Simulation summary

Neutral V<sub>Al</sub> in Ga<sub>3</sub>AlN<sub>4</sub> [P-43m] (under aluminum-rich conditions) was studied in DFT-r2SCAN, where its defect formation energy equals 9.4 eV. Neutral V<sub>O</sub> (on the site with bonds of Zn 1.98, In 2.15, In 2.17, In 2.17 Å) in ordered crystalline IGZO (net charge 0) was studied in RPA+ on HSE06's orbitals (remark: this method missed its lab check), where its formation energy (against half a free O2 molecule) equals 4.66 eV. The dilute limit of Pd doping in 1T-vanadium diselenide was studied in r2SCAN+rVV10 (remark: it replaces V), where its heat of solution at saturation equals 0.23 eV and its change of volume equals 5.0 Å³ per solute atom. A disordered solid solution of LaY<sub>0.75</sub>Pd<sub>0.25</sub>O<sub>3</sub> [Pnma] was studied in DFT-r2SCAN, where its energy of formation equals -3.3 eV per atom.